DFT results

Si(100)-(2×1), with one F on each dimer atom, etch step (*Ge)SiF3 + HF(g) → *GeH + SiF4(g) (HF breaking the last Si-Ge back bond; once the site has reacted with 2 F2; Ge in place of two of the site's Si neighbours), 1.18 nm² cell by r2SCAN+rVV10 -> zero-point correction to the adsorption energy before reaction 0.07 eV